First-principles data

| compound | system | theory | remark | ΔE_B(Al 2p3/2) relative to the substrate line [eV] | initial-state Al 2p3/2 chemical shift referenced to the substrate signal [eV] | Al 2p3/2 final-state shift vs. the substrate line [eV] |
|---|---|---|---|---|---|---|
| a-Al₂O₃ with OH coverage of 7.2 nm⁻² | surface Al atom (bonded to 5 O, and to N of the adsorbate; 2.0 Å below the adsorbate-free surface's top heavy atom) beside intact adsorbed N2H4, coverage 0.90 per nm² | r2SCAN ΔSCF on r2SCAN+rVV10 geometries | one small patch, and a learned potential made the glass; the surface is metastable, as it has a lower form | 0.65 | 0.52 | 0.13 |